PBEsol run on YPd2Al3 (P6/mmm, No. 191) finished: volume = 17.2 Å^3/atom
MACE-MPA-0+D3(BJ) (machine-learned potential) run on Ga2AlAs3 (Cmc21, No. 36), -1.5% [100] uniaxial strain finished: E_strained − E_unstrained = 1.517 meV/atom, tension-positive uniaxial stress = -1.413 GPa
GFN1-xTB (tight binding) run on ordered Ga0.6Al0.4As (I-4m2, No. 119), -1.5% [100] uniaxial strain finished: volume = 22.9 Å^3/atom
LDA run on Mg2AlSi2 (Immm, No. 71), +1.6% [010] uniaxial strain finished: volume = 18.0 Å^3/atom
r²SCAN+D3(BJ)-ATM+SOC run on NbPd2 (Immm, No. 71), +2% [100] uniaxial strain finished: calculated bandgap energy = 0.00 eV
PBEsol run on Sr2RuAlSe6 (Fm-3m, No. 225) finished: ΔE_f = -0.75 eV per atom
revTPSS run on InScZnO4 (R3m, No. 160), (0001) biaxial strain, ε = -2% finished: harmonic mean of the directional hole effective masses = 1.605 m0
PBEsol run on Sr2CuSb (Fm-3m, No. 225), constrained to the Sr2AuSb lattice finished: bulk modulus B_0 = 35 GPa